With PBEsol ΔSCF on r2SCAN+rVV10 geometries, we obtain for a surface Cu atom (bonded to 9 Cu, and to F of the adsorbate; level with the adsorbate-free surface's top heavy atom; one of 6 alike) beside reacted NF3 (split into FN (on Cu) and 2 × F (on Cu)) on adsorbate-free Cu (111) facet (θ = 1.14 nm⁻²) (remark: its lab check passed, but had no case like this; other products may be lower) an EB(Cu 2p3/2) (EF = 0, calibrated to one experimental line) of 932.37 eV and a Cu 2p3/2 binding energy shift relative to the substrate peak of -0.44 eV.